Relaxed structures from a DFT study of interstitial H near the interface of amorphous Al2O3 on bixbyite In2O3(001)

They can include metastable forms and reference structures, such as a clean host or a free molecule. Learned potentials proposed many of the starting structures, and made any amorphous part.

A periodic cell (Al44HIn48O138, charge +1), relaxed in r2SCAN:
231
Lattice="10.1571 0 0 0 10.1571 0 0 0 26.5713" pbc="T T T"
O 4.549 2.439 0.003
O 9.634 3.222 -0.001
O 6.657 4.231 0.042
O 8.812 6.346 0.006
O 1.954 4.523 0.267
O 3.888 9.522 0.333
H 4.809 2.954 0.799
In 2.646 7.748 0.955
In 7.896 2.713 1.098
In 0.075 4.981 1.103
In 7.596 7.777 1.147
In 0.165 9.802 1.085
In 5.328 0.567 1.219
In 2.595 2.791 1.263
In 5.361 5.516 1.28
O 9.332 1.252 2.084
O 1.198 6.459 2.141
O 6.3 9.112 2.142
O 4.253 4.023 2.155
O 3.996 6.808 2.36
O 1.724 9.185 2.387
O 3.653 1.368 2.475
O 8.731 4.142 2.479
O 6.804 6.373 2.539
O 9.061 8.669 2.484
O 6.501 1.772 2.592
O 1.353 3.684 2.705
In 7.821 0.144 3.337
In 2.662 5.277 3.334
In 9.963 2.692 3.705
In 0.477 7.776 3.672
In 5.524 7.785 3.703
In 4.924 2.693 3.759
In 2.665 0.171 3.973
In 7.792 5.239 4.076
O 1.353 1.716 4.812
O 6.444 3.692 4.822
O 9.102 6.823 4.804
O 3.992 8.747 4.752
O 8.738 1.289 4.864
O 3.666 4.15 4.869
O 1.726 6.377 4.884
O 6.788 9.211 4.857
O 4.097 1.347 5.237
O 6.319 6.452 5.241
O 1.25 9.132 5.194
O 9.204 4.047 5.263
In 0.156 0.507 6.23
In 2.683 2.716 6.22
In 7.772 2.712 6.247
In 5.22 4.913 6.249
In 0.153 5.601 6.239
In 2.666 7.798 6.229
In 7.755 7.794 6.227
In 5.22 9.986 6.219
O 6.329 1.378 7.177
O 1.27 4.058 7.194
O 4.094 6.454 7.189
O 9.186 9.131 7.174
O 3.638 9.225 7.539
O 1.721 1.292 7.57
O 9.117 1.737 7.635
O 6.795 4.141 7.558
O 8.727 6.37 7.554
O 1.334 6.832 7.649
O 6.405 8.766 7.622
O 4.024 3.671 7.651
In 7.751 0.177 8.411
In 2.68 5.253 8.439
In 0.5 2.713 8.768
In 5.564 2.716 8.785
In 4.862 7.805 8.76
In 9.946 7.795 8.775
In 2.673 0.177 9.112
In 7.767 5.257 9.103
O 6.415 6.836 9.834
O 6.786 1.292 9.94
O 4.009 1.744 9.924
O 9.111 3.67 9.863
O 1.328 8.769 9.888
O 8.719 9.223 9.936
O 1.712 4.134 9.978
O 3.633 6.393 9.959
O 6.363 4.073 10.303
O 9.191 6.443 10.332
O 4.085 9.162 10.314
O 1.246 1.371 10.351
In 5.188 0.54 11.332
In 7.782 2.719 11.284
In 0.135 4.884 11.305
In 5.246 5.615 11.285
In 2.678 7.829 11.304
In 7.721 7.802 11.286
In 0.116 10.005 11.314
In 2.676 2.686 11.352
O 4.136 4.039 12.168
O 6.277 9.14 12.236
O 1.232 6.435 12.332
O 9.172 1.377 12.379
O 6.417 1.821 12.637
O 8.748 4.125 12.638
O 6.798 6.372 12.606
O 9.09 8.775 12.646
O 1.351 3.653 12.75
O 4.024 6.881 12.682
O 1.677 9.195 12.665
O 3.621 1.305 12.843
In 7.665 0.137 13.439
In 2.729 5.275 13.376
In 0.394 7.739 13.798
In 4.92 2.74 13.863
In 9.987 2.731 13.921
In 5.512 7.75 13.932
In 7.867 5.316 14.15
In 2.567 0.062 14.285
O 3.814 4.252 14.813
O 8.914 6.988 14.877
O 6.973 8.967 14.895
O 4.155 9.033 15.009
O 1.067 1.411 15.082
O 6.714 3.573 15.089
O 8.683 1.129 15.208
O 5.805 1.237 15.206
O 2.112 6.281 15.236
O 9.338 4.17 15.335
O 6.101 6.153 15.255
O 1.105 8.898 15.45
Al 7.252 2.003 15.791
Al 7.998 8.078 15.954
Al 4.786 0.128 16.091
Al 10.136 0.175 16.093
O 3.353 1.16 16.267
Al 6.021 4.745 16.253
Al 3.048 4.933 16.278
O 1.599 3.869 16.435
Al 1.669 7.322 16.646
Al 1.922 2.084 16.718
Al 0.053 4.783 16.717
O 9.135 9.066 16.933
O 4.63 4.092 17.122
O 0.113 6.514 17.207
O 7.456 4.877 17.393
O 7.064 7.603 17.365
O 0.64 1.072 17.531
O 7.304 2.056 17.564
O 2.857 6.135 17.622
O 5.577 9.892 17.596
O 1.468 8.51 18.023
O 9.756 3.934 18.311
Al 7.993 3.479 18.407
Al 7.598 6.318 18.4
Al 9.871 8.127 18.359
O 2.465 2.753 18.471
Al 4.18 3.187 18.553
Al 5.861 8.29 18.581
Al 6.531 0.801 18.715
O 4.154 7.981 18.987
Al 0.775 0.687 19.263
Al 1.095 3.577 19.322
Al 2.612 8.706 19.336
O 5.037 1.813 19.406
Al 3.351 6.204 19.378
O 6.228 6.591 19.418
O 8.905 6.945 19.459
O 6.823 9.396 19.611
O 9.751 9.524 19.62
O 6.932 3.904 19.728
O 4.288 4.55 19.66
O 2.48 0.252 19.778
O 7.727 1.431 20.058
O 0.322 2.176 20.156
O 1.867 4.886 20.208
O 2.124 7.33 20.307
Al 5.94 5.305 20.59
Al 8.243 9.817 20.663
Al 3.949 1.008 20.762
Al 6.483 2.549 20.92
O 4.295 6.244 21.219
Al 8.562 6.779 21.252
Al 3.705 4.239 21.421
Al 9.259 2.25 21.516
O 3.116 2.462 21.526
Al 1.652 6.146 21.602
O 5.522 1.221 21.783
O 5.457 3.943 21.803
O 7.291 5.689 21.775
O 7.899 8.36 21.818
O 3.767 9.498 21.814
O 9.173 0.529 22.021
O 10.047 6.111 21.995
O 7.78 2.963 22.07
Al 3.973 7.701 22.185
O 0.134 3.382 22.473
O 2.461 4.665 22.649
Al 1.81 2.871 22.777
O 2.398 7.299 22.86
O 1.489 0.993 22.957
Al 7 4.257 23.034
Al 2.952 0.058 23.185
Al 0.008 0.063 23.39
Al 9.966 4.943 23.381
Al 6.952 8.259 23.357
Al 5.714 1.173 23.531
O 5.223 7.674 23.492
O 0.074 8.55 23.942
O 6.875 9.988 24.01
O 6.246 2.707 24.132
O 8.455 4.662 24.171
O 4.082 0.947 24.265
O 6.109 5.252 24.285
O 7.917 7.31 24.465
Al 1.725 7.668 24.506
O 1.625 3.183 24.568
O 0.846 5.889 24.567
O 2.45 9.313 24.563
O 9.51 1.033 24.793
Al 4.806 6.431 24.889
Al 2.272 4.854 25.139
O 4.036 4.693 25.192
Al 5.455 3.661 25.337
Al 7.932 0.344 25.37
Al 7.513 5.712 25.357
Al 9.426 7.759 25.39
Al 0.469 2.259 25.538
O 3.124 6.915 25.507
Al 3.096 0.308 25.707
O 5.98 6.798 26.295
O 0.855 8.123 26.328
O 8.588 9.131 26.302
O 1.679 1.217 26.472
O 6.995 1.171 26.54

A periodic cell (Al44HIn48O138, charge +1), relaxed in r2SCAN:
231
Lattice="10.1571 0 0 0 10.1571 0 0 0 26.5713" pbc="T T T"
O 1.996 4.544 0.194
O 6.486 3.897 0.257
O 3.88 9.391 0.31
In 2.653 7.706 0.911
In 8.035 2.651 1.01
In 0.125 4.968 0.999
In 0.23 9.773 1.041
In 7.587 7.717 1.108
In 5.247 0.507 1.219
In 2.711 2.797 1.18
In 5.276 5.406 1.166
H 5.961 2.784 1.915
O 9.266 1.178 2.09
O 1.2 6.411 2.121
O 6.369 9.168 2.163
O 4.188 4.01 2.251
O 3.997 6.776 2.294
O 6.327 2.041 2.443
O 8.768 4.121 2.43
O 9.098 8.571 2.431
O 1.715 9.124 2.403
O 6.747 6.33 2.481
O 3.658 1.305 2.553
O 1.373 3.598 2.633
In 2.631 5.227 3.303
In 7.947 10.12 3.365
In 9.966 2.683 3.673
In 0.489 7.712 3.655
In 5.497 7.734 3.656
In 4.749 2.686 3.879
In 2.623 0.128 3.986
In 7.755 5.197 4.011
O 3.989 8.706 4.745
O 8.696 1.262 4.827
O 1.308 1.695 4.831
O 6.383 3.648 4.815
O 9.074 6.787 4.782
O 6.776 9.161 4.848
O 3.575 4.148 4.948
O 1.71 6.337 4.874
O 9.162 4.018 5.232
O 6.295 6.409 5.21
O 1.22 9.097 5.2
O 4.02 1.302 5.321
In 0.124 0.484 6.231
In 7.735 2.69 6.227
In 0.119 5.571 6.222
In 7.726 7.742 6.22
In 2.648 7.766 6.224
In 5.199 9.941 6.221
In 2.62 2.694 6.277
In 5.194 4.899 6.261
O 6.303 1.351 7.167
O 1.216 4.042 7.22
O 4.075 6.438 7.2
O 9.151 9.106 7.162
O 3.611 9.198 7.543
O 1.671 1.263 7.595
O 9.083 1.725 7.619
O 6.773 4.122 7.556
O 8.707 6.346 7.551
O 1.308 6.809 7.638
O 6.384 8.732 7.615
O 3.992 3.66 7.68
In 7.724 0.158 8.402
In 2.652 5.245 8.451
In 0.459 2.694 8.784
In 5.548 2.704 8.787
In 4.839 7.791 8.767
In 9.931 7.784 8.767
In 2.657 0.164 9.119
In 7.746 5.249 9.104
O 6.401 6.834 9.84
O 6.775 1.288 9.932
O 3.991 1.737 9.93
O 9.091 3.671 9.872
O 1.311 8.758 9.887
O 8.706 9.217 9.929
O 1.687 4.128 9.989
O 3.614 6.386 9.97
O 6.346 4.072 10.307
O 9.178 6.439 10.329
O 4.074 9.158 10.317
O 1.232 1.369 10.361
In 5.177 0.542 11.331
In 7.774 2.724 11.285
In 0.127 4.894 11.316
In 5.241 5.622 11.296
In 2.666 7.83 11.31
In 7.714 7.802 11.289
In 0.103 10.003 11.311
In 2.661 2.692 11.355
O 4.12 4.053 12.172
O 6.272 9.149 12.23
O 1.225 6.445 12.344
O 9.171 1.388 12.377
O 6.407 1.832 12.619
O 6.798 6.378 12.617
O 9.086 8.776 12.647
O 8.749 4.134 12.654
O 4.021 6.896 12.69
O 1.675 9.212 12.66
O 3.614 1.33 12.848
O 1.355 3.668 12.768
In 7.665 0.157 13.425
In 2.725 5.29 13.396
In 4.926 2.78 13.841
In 0.404 7.761 13.81
In 9.983 2.753 13.937
In 5.502 7.771 13.94
In 7.887 5.34 14.17
In 2.547 0.101 14.28
O 3.885 4.329 14.826
O 8.935 7.006 14.902
O 6.973 8.991 14.874
O 4.152 9.093 15.009
O 1.074 1.461 15.106
O 6.736 3.608 15.067
O 8.688 1.155 15.195
O 5.81 1.295 15.173
O 2.127 6.324 15.242
O 6.12 6.188 15.272
O 9.374 4.199 15.373
O 1.111 8.95 15.437
Al 7.265 2.04 15.779
Al 7.999 8.112 15.934
Al 4.774 0.215 16.063
Al 10.143 0.216 16.103
Al 6.017 4.753 16.239
O 3.351 1.23 16.306
Al 3.107 4.994 16.295
O 1.655 3.936 16.456
Al 1.734 7.374 16.656
Al 1.916 2.146 16.762
Al 0.098 4.819 16.757
O 9.132 9.094 16.917
O 4.648 4.109 17.154
O 0.197 6.548 17.247
O 7.049 7.652 17.34
O 7.476 4.9 17.369
O 0.615 1.13 17.55
O 7.343 2.117 17.543
O 5.653 10.006 17.513
O 3.056 6.268 17.588
O 1.457 8.592 17.983
Al 9.86 8.14 18.326
Al 8.035 3.523 18.413
O 9.805 3.998 18.378
Al 7.473 6.332 18.375
O 2.43 2.824 18.53
Al 5.882 8.454 18.46
Al 4.155 3.233 18.592
Al 6.547 0.886 18.695
O 4.206 8.234 18.943
O 5.957 6.507 19.228
Al 0.745 0.725 19.282
Al 3.824 6.426 19.284
Al 2.596 8.771 19.29
O 5.02 1.837 19.378
O 8.784 6.976 19.414
Al 1.105 3.602 19.473
O 6.843 9.442 19.556
O 9.75 9.525 19.62
O 6.93 3.938 19.706
O 4.22 4.587 19.708
O 2.442 0.292 19.782
O 7.721 1.469 20.021
O 2.212 7.262 20.103
O 0.288 2.191 20.215
O 1.831 4.723 20.641
Al 5.919 5.291 20.595
Al 8.234 9.878 20.64
Al 3.955 1.019 20.76
Al 6.518 2.578 20.907
O 4.396 6.348 21.195
Al 8.516 6.833 21.218
Al 1.569 6.324 21.43
O 3.119 2.437 21.533
Al 3.645 4.238 21.491
Al 9.335 2.294 21.644
O 5.573 1.222 21.728
O 7.27 5.732 21.691
O 5.463 3.938 21.785
O 7.868 8.416 21.773
O 3.761 9.489 21.761
O 10.014 6.178 21.938
O 9.162 0.552 22.03
O 7.805 2.992 22.088
Al 4.017 7.729 22.2
O 0.243 3.39 22.606
O 2.374 7.306 22.734
O 1.491 0.938 22.947
Al 1.937 2.811 22.917
Al 6.924 4.238 23.066
O 2.84 4.477 23.082
Al 2.947 10.146 23.173
Al 6.933 8.324 23.315
Al 0.009 0.042 23.38
Al 9.969 4.989 23.351
Al 5.73 1.192 23.471
O 5.224 7.756 23.513
O 0.133 8.535 23.917
O 6.895 10.028 23.98
O 4.111 0.905 24.118
O 8.437 4.711 24.112
O 6.181 2.727 24.179
O 6.124 5.391 24.157
O 7.965 7.415 24.392
O 0.897 5.84 24.491
Al 1.77 7.63 24.456
O 2.528 9.28 24.599
O 1.782 2.984 24.698
O 9.499 0.999 24.783
Al 4.87 6.381 24.888
Al 2.453 4.786 25.019
Al 7.524 5.851 25.183
O 3.163 6.768 25.334
Al 7.926 0.311 25.37
Al 9.474 7.766 25.366
Al 0.518 2.151 25.556
Al 5.327 3.208 25.637
O 4.246 4.608 25.582
Al 3.225 0.402 25.721
O 6.082 6.746 26.271
O 0.898 8.031 26.29
O 8.626 9.115 26.305
O 4.23 1.939 26.439
O 6.962 1.129 26.534
O 9.683 3.205 26.491
O 8.815 6.325 26.486
O 1.596 1.064 26.551

A periodic cell (Al44HIn48O138, charge +1), relaxed in r2SCAN:
231
Lattice="10.1571 0 0 0 10.1571 0 0 0 26.5713" pbc="T T T"
O 6.395 3.951 0.212
O 1.989 4.519 0.287
O 3.859 9.459 0.364
In 2.649 7.746 0.945
In 0.071 4.982 1.027
In 7.893 2.675 1.114
In 7.623 7.78 1.132
In 0.208 9.832 1.061
In 2.608 2.715 1.22
In 5.37 5.544 1.192
In 5.283 0.538 1.252
H 5.035 3.293 1.501
O 9.323 1.25 2.098
O 4.46 3.837 2.075
O 1.143 6.441 2.149
O 6.289 9.071 2.139
O 3.957 6.664 2.337
O 1.712 9.152 2.408
O 8.755 4.14 2.463
O 6.795 6.358 2.508
O 9.062 8.681 2.468
O 3.646 1.341 2.56
O 6.485 1.719 2.629
O 1.411 3.628 2.697
In 7.819 0.122 3.342
In 2.551 5.28 3.367
In 9.968 2.682 3.692
In 0.443 7.782 3.671
In 5.518 7.752 3.692
In 4.935 2.584 3.865
In 2.639 0.139 3.997
In 7.786 5.221 4.05
O 3.98 8.703 4.742
O 1.334 1.705 4.826
O 6.44 3.672 4.832
O 3.662 4.13 4.798
O 9.076 6.816 4.8
O 8.731 1.278 4.87
O 1.683 6.376 4.911
O 6.771 9.19 4.859
O 6.312 6.428 5.224
O 1.231 9.118 5.212
O 4.057 1.303 5.315
O 9.198 4.039 5.25
In 0.137 0.5 6.241
In 2.65 2.712 6.225
In 5.211 4.905 6.237
In 2.648 7.787 6.243
In 7.741 7.78 6.227
In 5.215 9.947 6.237
In 7.775 2.703 6.253
In 0.12 5.593 6.254
O 6.325 1.362 7.172
O 1.253 4.052 7.194
O 4.082 6.439 7.184
O 9.168 9.12 7.178
O 3.625 9.204 7.547
O 1.703 1.283 7.581
O 9.106 1.731 7.647
O 4.012 3.665 7.622
O 6.784 4.134 7.556
O 8.708 6.363 7.558
O 6.395 8.744 7.631
O 1.317 6.819 7.66
In 7.74 0.168 8.418
In 2.67 5.246 8.441
In 0.489 2.704 8.78
In 5.554 2.708 8.777
In 4.849 7.791 8.771
In 9.935 7.791 8.784
In 2.664 0.172 9.117
In 7.752 5.251 9.109
O 6.406 6.831 9.841
O 6.775 1.289 9.938
O 4 1.744 9.916
O 9.102 3.67 9.865
O 1.32 8.765 9.89
O 8.711 9.219 9.941
O 1.704 4.128 9.976
O 3.623 6.386 9.959
O 6.349 4.066 10.299
O 9.181 6.439 10.334
O 4.078 9.159 10.316
O 1.241 1.368 10.359
In 5.18 0.54 11.334
In 7.773 2.717 11.285
In 0.128 4.884 11.31
In 5.24 5.611 11.292
In 2.671 7.827 11.309
In 7.715 7.8 11.294
In 0.11 10.004 11.32
In 2.671 2.684 11.355
O 4.128 4.038 12.166
O 6.272 9.14 12.235
O 1.225 6.436 12.336
O 9.165 1.378 12.376
O 6.409 1.822 12.633
O 8.741 4.125 12.638
O 6.794 6.369 12.609
O 9.086 8.774 12.649
O 1.344 3.655 12.747
O 4.021 6.88 12.681
O 1.674 9.197 12.665
O 3.617 1.306 12.839
In 7.659 0.14 13.44
In 2.723 5.275 13.381
In 0.395 7.744 13.806
In 4.917 2.742 13.865
In 9.982 2.732 13.924
In 5.506 7.75 13.938
In 7.868 5.318 14.155
In 2.562 0.067 14.287
O 3.811 4.252 14.808
O 8.915 6.991 14.877
O 6.973 8.966 14.891
O 4.154 9.041 15.006
O 1.065 1.42 15.079
O 6.716 3.578 15.085
O 8.682 1.134 15.201
O 5.807 1.241 15.198
O 2.133 6.296 15.239
O 9.342 4.176 15.338
O 6.099 6.154 15.257
O 1.108 8.909 15.447
Al 7.254 2.009 15.786
Al 8.001 8.085 15.953
Al 4.783 0.138 16.088
Al 10.139 0.184 16.094
O 3.351 1.173 16.261
Al 6.034 4.748 16.259
Al 3.06 4.94 16.28
O 1.606 3.881 16.423
Al 1.922 2.099 16.72
Al 0.061 4.788 16.721
Al 1.685 7.325 16.655
O 9.139 9.072 16.927
O 4.635 4.098 17.115
O 0.127 6.52 17.201
O 7.47 4.88 17.392
O 7.07 7.607 17.361
O 0.637 1.088 17.529
O 7.31 2.067 17.554
O 2.875 6.14 17.63
O 5.583 9.901 17.583
O 1.476 8.517 18.02
O 9.774 3.948 18.321
Al 8.012 3.478 18.41
Al 7.598 6.322 18.401
Al 9.878 8.133 18.353
O 2.461 2.777 18.47
Al 4.18 3.203 18.551
Al 5.868 8.305 18.572
Al 6.526 0.817 18.706
O 4.159 8.009 18.987
Al 0.771 0.707 19.264
Al 2.608 8.721 19.346
O 5.03 1.823 19.38
Al 1.105 3.589 19.351
Al 3.41 6.243 19.378
O 6.215 6.595 19.402
O 8.912 6.95 19.448
O 6.831 9.413 19.596
O 9.758 9.534 19.607
O 6.948 3.914 19.724
O 4.299 4.568 19.651
O 2.472 0.271 19.765
O 7.737 1.452 20.036
O 0.317 2.191 20.168
O 1.895 4.853 20.289
O 2.131 7.319 20.293
Al 5.954 5.311 20.592
Al 8.253 9.836 20.643
Al 3.943 1.019 20.759
Al 6.498 2.565 20.904
O 4.305 6.263 21.212
Al 8.579 6.783 21.244
Al 3.688 4.247 21.411
Al 9.269 2.268 21.545
O 3.114 2.474 21.518
Al 1.674 6.165 21.622
O 5.547 1.222 21.727
O 7.318 5.681 21.743
O 5.455 3.945 21.79
O 7.912 8.375 21.783
O 3.752 9.502 21.776
O 9.181 0.538 22.009
O 10.067 6.123 22.001
O 7.766 2.944 22.105
Al 3.996 7.726 22.172
O 0.158 3.381 22.511
O 2.515 4.672 22.723
Al 1.843 2.86 22.813
O 2.417 7.341 22.859
O 1.505 0.979 22.962
Al 6.951 4.239 23.066
Al 2.953 0.008 23.198
Al 6.95 8.312 23.307
Al 0.014 0.081 23.382
Al 9.979 4.955 23.388
Al 5.743 1.194 23.465
O 5.231 7.735 23.474
O 0.143 8.582 23.947
O 6.902 10.025 23.972
O 4.126 0.931 24.134
O 6.186 2.727 24.173
O 8.452 4.686 24.159
O 6.141 5.384 24.176
O 7.978 7.414 24.401
Al 1.778 7.704 24.524
O 1.674 3.146 24.611
O 0.865 5.874 24.576
O 2.526 9.345 24.651
O 9.487 1.053 24.769
Al 4.84 6.378 24.848
Al 2.339 4.86 25.142
Al 7.529 5.856 25.191
O 4.122 4.599 25.303
Al 7.923 0.354 25.364
Al 9.472 7.795 25.373
Al 0.461 2.243 25.539
O 3.153 6.821 25.458
Al 5.258 3.267 25.552
Al 3.245 0.456 25.742
O 6.056 6.784 26.239
O 0.883 8.08 26.326
O 8.625 9.156 26.3
O 1.583 1.159 26.518
O 6.951 1.151 26.537
O 4.211 2.006 26.453
O 9.606 3.221 26.549
O 8.795 6.355 26.518

A periodic cell (Al44HIn48O138, net moment 1 μB), relaxed in r2SCAN:
231
Lattice="10.1571 0 0 0 10.1571 0 0 0 26.5713" pbc="T T T"
O 6.522 4.067 0.062
O 1.957 4.525 0.242
O 3.883 9.486 0.338
In 2.688 7.774 0.939
In 7.889 2.71 1.099
In 0.094 4.984 1.059
In 7.602 7.785 1.122
In 0.219 9.84 1.056
In 5.289 0.589 1.24
In 2.696 2.798 1.217
In 5.382 5.434 1.279
O 9.318 1.257 2.084
O 1.21 6.453 2.13
O 6.312 9.121 2.127
O 4.167 4.048 2.208
O 4.021 6.802 2.332
O 1.728 9.179 2.402
O 3.661 1.353 2.539
O 8.772 4.157 2.474
O 6.821 6.399 2.528
O 9.082 8.676 2.458
O 6.504 1.738 2.628
H 6.526 3.962 2.592
O 1.371 3.645 2.67
In 7.835 0.129 3.322
In 2.654 5.259 3.309
In 0.484 7.773 3.643
In 9.984 2.683 3.68
In 5.522 7.782 3.666
In 4.904 2.692 3.763
In 2.665 0.165 3.985
In 7.792 5.239 4.062
O 1.352 1.713 4.831
O 9.109 6.822 4.8
O 4.004 8.736 4.757
O 8.748 1.28 4.866
O 6.437 3.672 4.862
O 3.658 4.151 4.902
O 1.73 6.367 4.876
O 6.794 9.201 4.854
O 6.318 6.442 5.233
O 1.251 9.12 5.203
O 4.096 1.344 5.276
O 9.204 4.042 5.255
In 0.156 0.502 6.224
In 2.685 2.715 6.227
In 7.783 2.7 6.242
In 5.219 4.909 6.25
In 0.157 5.596 6.221
In 2.671 7.787 6.215
In 7.755 7.786 6.211
In 5.228 9.976 6.209
O 6.337 1.367 7.187
O 1.265 4.057 7.204
O 4.096 6.449 7.198
O 9.184 9.126 7.176
O 3.64 9.215 7.543
O 1.718 1.289 7.582
O 9.118 1.731 7.645
O 6.8 4.132 7.568
O 8.73 6.366 7.552
O 1.337 6.827 7.646
O 6.409 8.755 7.623
O 4.022 3.671 7.675
In 7.751 0.17 8.408
In 2.679 5.252 8.437
In 0.5 2.71 8.767
In 5.57 2.711 8.782
In 4.861 7.803 8.755
In 9.948 7.791 8.763
In 2.676 0.173 9.108
In 7.769 5.255 9.098
O 6.414 6.834 9.838
O 6.79 1.287 9.947
O 4.013 1.741 9.931
O 9.114 3.669 9.869
O 1.327 8.765 9.889
O 8.72 9.219 9.938
O 1.713 4.134 9.985
O 3.631 6.391 9.965
O 6.367 4.072 10.31
O 9.192 6.442 10.333
O 4.086 9.159 10.319
O 1.249 1.369 10.358
In 5.19 0.54 11.332
In 7.782 2.718 11.284
In 0.136 4.885 11.305
In 5.246 5.615 11.283
In 2.678 7.829 11.303
In 7.724 7.801 11.283
In 0.117 10.003 11.31
In 2.677 2.687 11.35
O 4.136 4.041 12.169
O 6.279 9.141 12.236
O 1.23 6.437 12.338
O 9.175 1.377 12.379
O 6.418 1.822 12.641
O 8.748 4.126 12.641
O 6.798 6.375 12.608
O 9.092 8.774 12.647
O 4.025 6.883 12.685
O 1.678 9.196 12.666
O 3.619 1.309 12.846
O 1.352 3.655 12.753
In 7.669 0.138 13.437
In 2.728 5.278 13.379
In 0.397 7.744 13.805
In 4.918 2.745 13.863
In 9.986 2.736 13.923
In 5.511 7.754 13.934
In 7.866 5.319 14.153
In 2.561 0.069 14.288
O 3.811 4.255 14.812
O 8.913 6.992 14.877
O 6.975 8.969 14.892
O 4.154 9.042 15.007
O 1.061 1.419 15.084
O 6.713 3.578 15.087
O 8.678 1.133 15.205
O 5.797 1.244 15.206
O 2.127 6.298 15.24
O 9.336 4.175 15.339
O 6.098 6.153 15.256
O 1.103 8.91 15.45
Al 7.248 2.006 15.788
Al 7.998 8.083 15.956
Al 4.776 0.138 16.094
Al 10.134 0.183 16.097
O 3.342 1.168 16.268
Al 6.028 4.747 16.261
Al 3.052 4.939 16.282
O 1.598 3.879 16.418
Al 1.915 2.098 16.727
Al 0.053 4.785 16.724
Al 1.675 7.322 16.662
O 9.135 9.071 16.931
O 4.63 4.098 17.119
O 0.116 6.517 17.202
O 7.466 4.88 17.392
O 7.063 7.606 17.362
O 0.628 1.087 17.534
O 7.303 2.063 17.555
O 2.858 6.136 17.632
O 5.577 9.896 17.587
O 1.466 8.516 18.024
O 9.765 3.944 18.32
Al 8.001 3.474 18.413
Al 7.591 6.322 18.404
Al 9.869 8.136 18.364
O 2.451 2.782 18.469
Al 4.172 3.204 18.558
Al 5.855 8.298 18.579
Al 6.516 0.813 18.715
O 4.143 8.004 18.984
Al 0.758 0.707 19.272
O 5.015 1.818 19.377
Al 1.095 3.591 19.356
Al 3.372 6.233 19.39
O 6.205 6.594 19.398
Al 2.598 8.722 19.357
O 8.901 6.954 19.451
O 6.82 9.406 19.603
O 9.744 9.536 19.614
O 6.93 3.912 19.717
O 4.285 4.572 19.654
O 2.46 0.275 19.765
O 7.722 1.448 20.035
O 0.304 2.193 20.169
O 1.881 4.872 20.27
O 2.105 7.323 20.294
Al 5.943 5.315 20.594
Al 8.237 9.834 20.662
Al 3.937 1.019 20.769
Al 6.491 2.569 20.91
O 4.292 6.271 21.214
Al 8.568 6.786 21.254
Al 3.688 4.251 21.419
O 3.105 2.483 21.509
Al 9.266 2.271 21.558
Al 1.662 6.172 21.637
O 5.543 1.224 21.728
O 7.309 5.68 21.733
O 5.448 3.947 21.784
O 7.901 8.372 21.803
O 3.743 9.5 21.769
O 9.17 0.542 22.017
O 10.052 6.121 22
O 7.762 2.955 22.098
Al 3.995 7.726 22.196
O 0.152 3.394 22.5
O 2.503 4.684 22.707
Al 1.832 2.861 22.809
O 1.494 0.976 22.933
O 2.401 7.361 22.859
Al 6.939 4.244 23.077
Al 2.937 0.003 23.196
Al 6.95 8.29 23.348
Al 0.009 0.082 23.395
Al 9.952 4.958 23.399
Al 5.739 1.188 23.472
O 5.222 7.748 23.492
O 0.11 8.577 23.948
O 6.908 10.024 23.98
O 4.115 0.927 24.116
O 6.171 2.733 24.152
O 8.431 4.668 24.168
O 6.122 5.398 24.162
O 7.948 7.366 24.444
Al 1.758 7.716 24.538
O 1.669 3.148 24.59
O 0.851 5.882 24.557
O 2.495 9.365 24.654
O 9.501 1.064 24.777
Al 4.835 6.368 24.891
Al 2.332 4.873 25.124
O 4.11 4.596 25.291
Al 7.483 5.773 25.279
Al 7.933 0.365 25.37
O 3.139 6.826 25.443
Al 9.452 7.769 25.387
Al 0.477 2.26 25.564
Al 5.278 3.292 25.555
Al 3.24 0.486 25.741
O 6.019 6.741 26.296
O 0.882 8.08 26.32
O 8.618 9.157 26.297
O 4.238 2.027 26.425
O 1.604 1.182 26.522
O 6.957 1.189 26.517
O 9.602 3.238 26.547
O 8.796 6.345 26.546
